Computed values

Q: What does r²SCAN give for Ni2MoSi2 in I4/mmm?
A: The ΔHf is -0.36 eV atom⁻¹.

Q: What does r2SCAN+rVV10 give for WZrSe2Te2 in P-3m1?
A: The ΔHf is -0.55 eV atom⁻¹.

Task: estimate the PET-OMat-S (machine-learned potential) result for AgPd4La in F-43m.
Answer: ΔHf -0.56 eV atom⁻¹

Task: estimate the r²SCAN result for B6As in R-3m.
Answer: ΔHf -0.21 eV atom⁻¹

Q: What does BEEF-vdW give for Zn4Hg2SeTe5 in P3m1?
A: The ΔHf is -0.33 eV atom⁻¹.

Task: estimate the HSE06 result for Li4CaP2 in R-3m (remark: doubtful: it includes the strain energy of another functional's geometry).
Answer: ΔHf -0.92 eV atom⁻¹

Q: What does PBEsol give for CsNa2TaSe3S in Cm?
A: The ΔHf is -1.04 eV atom⁻¹.

Task: estimate the r2SCAN+rVV10 result for ScLiK2Br6 in I4/m (remark: doubtful: it includes the strain energy of another functional's geometry).
Answer: ΔHf -2.12 eV atom⁻¹

Q: What does PET-OMat-S (machine-learned potential) give for Cu3AgPb2S4Se2 in P1?
A: The ΔHf is -0.22 eV atom⁻¹.

Q: What does PBEsol give for Mn2CaRb2Te4 in C2/m?
A: The ΔHf is -0.80 eV atom⁻¹.

Task: estimate the SCAN+rVV10 result for MgScInAl in Pmmm.
Answer: ΔHf -0.44 eV atom⁻¹

Task: estimate the optB88-vdW result for Zn3Hg3S2Se4 in P3m1.
Answer: ΔHf -0.52 eV atom⁻¹

Q: What does r2SCAN+rVV10 give for V2ZrSe4Te2 in P3m1 (spins ferromagnetic) (remark: doubtful: it includes the strain energy of another functional's geometry)?
A: The ΔHf is -0.88 eV atom⁻¹.

Q: What does PBEsol give for C15 HfNi2 in Fd-3m?
A: The ΔHf is -0.51 eV atom⁻¹.

Task: estimate the rev-vdW-DF2 result for Al2Si4S11 in P-1.
Answer: ΔHf -0.72 eV atom⁻¹

Q: What does RPA@r2SCAN give for PtRu2Ti in P4/mmm (remark: doubtful: it includes the strain energy of another functional's geometry)?
A: The ΔHf is -0.47 eV atom⁻¹.